DFT results

GaAl₂N₃(100) in Cmc2₁, orthorhombic, 4.7 Å film by PBEsol => IP 5.51 eV
ordered NbAs₀.₅P₀.₅(010) in Imm2, orthorhombic, 5.1 Å film by r2SCAN => workfunction 4.47 eV
HfTiO4 in I-4m2, (100) surface, 5.8 Å film by r2SCAN => electron affinity χ 3.88 eV
In₂GaP₂As(010) in Imm2, orthorhombic, 6.1 Å film by r2SCAN => IP 5.09 eV
rammelsbergite (NiAs2) in Pnnm, (010) surface, 11.5 Å film by PBE => electronic density of states near the Fermi level (within about 0.2 eV) 0.523 states/eV per atom
RuPd₂NiGe₂ in P-4m2, tetragonal, neutral missing Ge atom, 24-atom cell by PBEsol => electronic density of states near the Fermi level (within about 0.4 eV) 0.708 states/eV per atom
MoSeTe in P-6m2, hexagonal, P-for-Te substitution, 1 in 8 by optB88-vdW (remark: doubtful: it includes the strain energy of another functional's geometry) => substitution energy E_sub 0.26 eV
zirconium ruthenium phosphide (ZrRuP) in Pnma, orthorhombic, As-for-P substitution, 1 in 8 by PBEsol => lattice parameter a 6.416 Å, unit-cell parameter b 3.870 Å, cell parameter along the c axis 7.308 Å, mean dopant-site bond length (CN = 9) 2.648 Å, relative variation of the volume per atom 1.036 %
MoSiC₂(11-20) in P6₃mc, hexagonal, 7.8 Å film by optB88-vdW => electronic density of states near the Fermi level (within about 0.2 eV) 0.340 states/eV per atom
PdNi₃Si₄ in P2₁/m, monoclinic, neutral missing Ni atom (site 1 of 3), 32-atom cell by PBE => average nearest-neighbor outward relaxation at the defect site -0.054 Å, maximum host-atom displacement 0.305 Å
HfNbGe₂O₈ in P422, tetragonal by rev-vdW-DF2 => calculated VBM–CBM gap 0.00 eV
orthorhombic platinum monosilicide, Sb-for-Si substitution, 12.5% Sb by PBE => electronic density of states near the Fermi level (within about 0.4 eV) 0.302 states/eV per atom
ordered Ta₀.₅Nb₀.₅Ru(110) in P4/mmm, tetragonal, 4.3 Å film by PBEsol => workfunction 4.62 eV
ordered SrBrCl₀.₅I₀.₅ in P3m1, trigonal by r2SCAN => density ρ 2.938 g cm⁻³, average nearest-neighbour interatomic distance 2.985 Å, lattice parameter a 5.162 Å, cell parameter along the c axis 12.19 Å, mean bond length at the Br site for 2-fold coordination 2.955 Å, mean bond length at the Cl site for 2-fold coordination 2.980 Å
ordered Zn₀.₇₅Cd₀.₂₅Se in P-43m, cubic by Stillinger-Weber (force field) => highest Γ-point phonon frequency of the simulation cell 327.7 cm⁻¹, mixing enthalpy with respect to F-43m CdSe and F-43m ZnSe 9.016 meV/atom
K2Au3 in Immm, (100) surface, 4.8 Å film by r2SCAN (remark: doubtful) => workfunction 3.51 eV
Hf₂TiN₃ in C2/m, monoclinic, Cl-for-N substitution (site 2 of 2), 1 in 15 by PBEsol => electronic density of states near the Fermi level (within about 0.4 eV) 0.398 states/eV per atom
Cu3Ti-type Cu₃Sn(100), 4.3 Å film by PBEsol => workfunction 4.61 eV
ordered Sc₀.₈Al₀.₂N(010) in Immm, orthorhombic, 4.4 Å film by HSEsol => IP 4.12 eV
Sc3Y2N5 in I4/mmm, (110) surface, 4.7 Å film by r2SCAN+D3(BJ)-ATM => calculated minimum direct energy gap 0.891 eV
PtAl in P4/mmm, tetragonal by EAM (force field) (remark: doubtful: it relaxed to a cell whose proportions differ from the given one's by over 8%) => average volume per atom 15.6 Å³/atom
Na₄TaSb₃O₁₂ in P-1, triclinic by PBE => mixing enthalpy with respect to Pnma NaTaO₃ and Pnma NaSbO₃ -5.600 meV/atom
ordered SnSe₀.₅Te₀.₅ in R-3m, rhombohedral, Bi-for-Sn substitution, 1 in 14 by PBE => substitution energy E_sub 0.79 eV
Ga₆TeSe₅ in Cm, monoclinic by SevenNet-l3i5+D3(BJ) (machine-learned potential) => arithmetic mean of the Voigt and Reuss shear moduli 13.45 GPa, Hill-averaged Young's modulus 34.84 GPa, Hill-averaged Poisson ratio 0.295
WMo2 in I4/mmm, (001) surface, 9.4 Å film by LDA => electronic density of states near the Fermi level (within about 0.2 eV) 0.952 states/eV per atom
ordered WSe₁.₅S₀.₅ in Cm, monoclinic by GLLB-SC => calculated minimum direct energy gap 1.777 eV
GdSc₄In₃O₁₂ in P3m1, trigonal by MACE-MPA-0 (machine-learned potential) => highest Γ-point phonon frequency of the simulation cell 554.4 cm⁻¹
RuIr(110) in P4/mmm, tetragonal, 7.6 Å film by PBE => specific surface energy 3.29 J m-2
PbSb₄Te₇ in P-3m1, trigonal, neutral missing Sb atom (site 2 of 2), 36-atom cell, from the pure elements by rVV10 => E_form 1.83 eV
Mg₃SSe₂(100) in I-4m2, tetragonal, 4.1 Å film by HSE06@PBE => electron affinity χ 2.71 eV
Sr3Hg2 in P4/mbm by PBE => ΔEf -0.45 eV/atom
nickel orthogermanate (Ni₂GeO₄) in I4₁/amd, tetragonal, Al-for-Ge substitution, 1 in 4 by r2SCAN => lattice parameter a 5.780 Å, cell parameter along the c axis 8.231 Å, mean dopant-site bond length (CN = 4) 1.801 Å, relative variation of the volume per atom -1.210 %